Calculated properties

transition-state theory on r2SCAN+rVV10 run on amorphous Al2O3 with 7.2 OH per nm², Mo(CO)6 adsorbed on a full inhibitor layer of trichloro(propyl)silane (bound by Si(nPr)Cl3 + H* → SiC3H7Cl2* + HCl; 2.7 per nm²), 1.11 nm² cell (remark: not checked against measurements; one patch of a glass that a learned potential made; the slab has a lower form; with estimated vibrations) finished: Arrhenius activation energy Ea,des for desorption of the intact molecule, T = 250 °C = 0.60 eV, lg(A/s⁻¹) for desorption of the undissociated molecule, T = 250 °C = 16.4, log10 of the molecular desorption rate constant in s⁻¹ at 150 °C = 9.2, log10 of the molecular desorption rate constant in s⁻¹ at 250 °C = 10.6, log10 of the molecular desorption rate constant in s⁻¹ at 350 °C = 11.5
transition-state theory on r2SCAN+rVV10 run on a-SiO2 (4.1 OH/nm²), CF3C2H4SH adsorbed, in-plane cell area 1.45 nm² (remark: not checked against measurements; one patch of a glass that a learned potential made; the slab has a lower form) finished: Arrhenius activation energy Ea,des for desorption of the intact molecule, T = 250 °C = 0.71 eV, lg(A/s⁻¹) for desorption of the undissociated molecule, T = 250 °C = 17.4, log10 of the molecular desorption rate constant in s⁻¹ at 150 °C = 8.9, log10 of the molecular desorption rate constant in s⁻¹ at 250 °C = 10.6, log10 of the molecular desorption rate constant in s⁻¹ at 350 °C = 11.6, log10 of the molecular desorption rate constant in s⁻¹ at 450 °C = 12.4
transition-state theory on r2SCAN+rVV10 run on bare W(110), tetraisopropoxohafnium adsorbed on a full inhibitor layer of (dimethylamino)trimethylsilane (bound by SiMe3(NMe2) → SiC5H14N* + ½ H2; 2.0 per nm²), 1.48 nm² cell (remark: not checked against measurements; with estimated vibrations) finished: Arrhenius activation energy Ea,des for desorption of the intact molecule, T = 250 °C = 0.73 eV, lg(A/s⁻¹) for desorption of the undissociated molecule, T = 250 °C = 19.9, log10 of the molecular desorption rate constant in s⁻¹ at 150 °C = 11.2, log10 of the molecular desorption rate constant in s⁻¹ at 250 °C = 12.9
transition-state theory on rev-vdW-DF2//r2SCAN+rVV10 run on a-Si3N4 surface bearing 4.3 NH2 groups and 4.3 NH groups per nm², bis(ethylcyclopentadienyl)ruthenium adsorbed on a full inhibitor layer of butanoic acid (bound by nPrCOOH + NH2* → C4H7O2* + NH3; 4.3 per nm²), in-plane cell area 1.16 nm² (remark: not checked against measurements; one patch of a glass that a learned potential made; the slab has a lower form; with estimated vibrations) finished: Arrhenius activation energy Ea,des for desorption of the intact molecule, T = 250 °C = 0.63 eV, log10 of the molecular desorption rate constant in s⁻¹ at 150 °C = 10.7, log10 of the molecular desorption rate constant in s⁻¹ at 250 °C = 12.2
transition-state theory on optB88-vdW//r2SCAN+rVV10 run on a-MoO3 surface (4.1 OH nm⁻²) representing the native oxide of molybdenum, Hf(NO3)4 adsorbed, in-plane cell area 1.46 nm² (remark: not checked against measurements; one patch of a glass that a learned potential made) finished: Arrhenius activation energy Ea,des for desorption of the intact molecule, T = 250 °C = 1.26 eV, log10 of the molecular desorption rate constant in s⁻¹ at 150 °C = 4.7, log10 of the molecular desorption rate constant in s⁻¹ at 250 °C = 7.5, log10 of the molecular desorption rate constant in s⁻¹ at 350 °C = 9.5, log10 of the molecular desorption rate constant in s⁻¹ at 450 °C = 10.9
transition-state theory on optB88-vdW//r2SCAN+rVV10 run on a-HfO2 (6.7 OH/nm²), methanethiol adsorbed, in-plane cell area 1.19 nm² (remark: not checked against measurements; one patch of a glass that a learned potential made) finished: Arrhenius activation energy Ea,des for desorption of the intact molecule, T = 250 °C = 0.77 eV, log10 of the molecular desorption rate constant in s⁻¹ at 150 °C = 7.2, log10 of the molecular desorption rate constant in s⁻¹ at 250 °C = 9.0, log10 of the molecular desorption rate constant in s⁻¹ at 350 °C = 10.2, log10 of the molecular desorption rate constant in s⁻¹ at 450 °C = 11.0
transition-state theory on r2SCAN+rVV10 run on clean Mo(110) surface, H2 adsorbed on a full inhibitor layer of methoxytrimethylsilane (bound by SiMe3(OMe) → SiC4H11O* + ½ H2; 2.6 per nm²), in-plane cell area 1.54 nm² (remark: this method missed its lab check on layers' densities and losses; the adsorbed molecule has a nearly broken bond) finished: Arrhenius activation energy Ea,des for desorption of the intact molecule, T = 250 °C = 0.46 eV, lg(A/s⁻¹) for desorption of the undissociated molecule, T = 250 °C = 14.6, log10 of the molecular desorption rate constant in s⁻¹ at 150 °C = 9.1, log10 of the molecular desorption rate constant in s⁻¹ at 250 °C = 10.2, log10 of the molecular desorption rate constant in s⁻¹ at 350 °C = 10.9, log10 of the molecular desorption rate constant in s⁻¹ at 450 °C = 11.4
transition-state theory on r2SCAN+rVV10 run on clean Ru(0001) surface, (ethylcyclopentadienyl)(pyrrolyl)ruthenium adsorbed on a full inhibitor layer of (dimethylamino)trimethylsilane (bound by SiMe3(NMe2) → SiC5H14N* + ½ H2; 1.9 per nm²), in-plane cell area 1.57 nm² (remark: not checked against measurements; with estimated vibrations) finished: Arrhenius activation energy Ea,des for desorption of the intact molecule, T = 250 °C = 0.61 eV, lg(A/s⁻¹) for desorption of the undissociated molecule, T = 250 °C = 18.0, log10 of the molecular desorption rate constant in s⁻¹ at 150 °C = 10.7, log10 of the molecular desorption rate constant in s⁻¹ at 250 °C = 12.1, log10 of the molecular desorption rate constant in s⁻¹ at 350 °C = 13.0
transition-state theory on r2SCAN+rVV10 run on clean Cu(111) surface, (cyclopentadienyl)tris(dimethylamido)hafnium adsorbed on a full inhibitor layer of 3-hexyne (bound by hexyne → C6H9* + ½ H2; 2.7 per nm²), in-plane cell area 1.48 nm² (remark: not checked against measurements; the inhibitors move aside, over an unknown barrier; with estimated vibrations) finished: Arrhenius activation energy Ea,des for desorption of the intact molecule, T = 250 °C = 0.74 eV, lg(A/s⁻¹) for desorption of the undissociated molecule, T = 250 °C = 19.1, log10 of the molecular desorption rate constant in s⁻¹ at 150 °C = 10.3, log10 of the molecular desorption rate constant in s⁻¹ at 250 °C = 12.0
transition-state theory on rev-vdW-DF2//r2SCAN+rVV10 run on clean (100)-oriented TiN surface, MoCl5 adsorbed on a full inhibitor layer of methanethiol (bound by MeSH → CH3S* + ½ H2; 6.2 per nm²), less one molecule per cell,, in-plane cell area 1.78 nm² (remark: not checked against measurements; it binds more strongly between the inhibitors; its electronic state is in doubt; the adsorbed precursor is ionized, so this holds only at about one per cell; with estimated vibrations) finished: Arrhenius activation energy Ea,des for desorption of the intact molecule, T = 400 °C = 0.98 eV, log10 of the molecular desorption rate constant in s⁻¹ at 250 °C = 7.3, log10 of the molecular desorption rate constant in s⁻¹ at 400 °C = 9.5, log10 of the molecular desorption rate constant in s⁻¹ at 550 °C = 10.8
transition-state theory on optB88-vdW//r2SCAN+rVV10 run on clean Co(0001) surface, Mo(C6H6)2 adsorbed, in-plane cell area 0.84 nm² (remark: not checked against measurements; a structure isn't fully relaxed; crowded by its periodic images; the adsorbed molecule has a nearly broken bond) finished: Arrhenius activation energy Ea,des for desorption of the intact molecule, T = 250 °C = 2.08 eV, log10 of the molecular desorption rate constant in s⁻¹ at 150 °C = -7.9, log10 of the molecular desorption rate constant in s⁻¹ at 250 °C = -3.2, log10 of the molecular desorption rate constant in s⁻¹ at 350 °C = 0.0, log10 of the molecular desorption rate constant in s⁻¹ at 450 °C = 2.3
transition-state theory on HSE06-D3(BJ)//r2SCAN+rVV10 run on a-Ta2O5 (4.7 OH/nm²), (1-ethyl-1,4-cyclohexadiene)(ethylbenzene)ruthenium adsorbed, in-plane cell area 1.27 nm² (remark: not checked against measurements; one patch of a glass that a learned potential made; the slab has a lower form) finished: Arrhenius activation energy Ea,des for desorption of the intact molecule, T = 250 °C = 1.58 eV, log10 of the molecular desorption rate constant in s⁻¹ at 150 °C = -0.3, log10 of the molecular desorption rate constant in s⁻¹ at 250 °C = 3.3, log10 of the molecular desorption rate constant in s⁻¹ at 350 °C = 5.8, log10 of the molecular desorption rate constant in s⁻¹ at 450 °C = 7.5